[r²SCAN] ZnV2O6 [P-1]: magnetic moment = 0.0 μB per atom
[r²SCAN] NiCoSi [Pnma]: magnetic moment = 0.2 μB per atom
[HSE06] Al2ZnGeAs4 [P222_1]: magnetic moment = 0.0 μB per atom
[r2SCANh] AlPtTa [F-43m]: magnetic moment = 0.0 μB per atom
[r2SCAN+rVV10] Pb2Nb5Te2 [Cmmm]: magnetic moment = 0.0 μB per atom
[HSE06] Al2GeS [I-42d]: magnetic moment = 0.0 μB per atom
[r²SCAN] Zr8Al [I4/mmm]: magnetic moment = 0.0 μB per atom
[HSE06] Mn16TeS15 [I-43m]: magnetic moment = 0.0 μB per atom